Simulation summary

HSE06 run on tetragonal Li₄NH (I4₁/a, No. 88) finished: computed Eg = 3.04 eV
r2SCAN run on wolframite-type ScTaO₄ (P2/c, No. 13) finished: computed Eg = 4.66 eV
HSE06 run on tetragonal Cs₂PdSi₅Se₄S₈ (I4/mcm, No. 140) finished: computed Eg = 3.04 eV
HSE06 run on rhombohedral ScAl₁₃As₁₄ (R3, No. 146) finished: computed Eg = 2.17 eV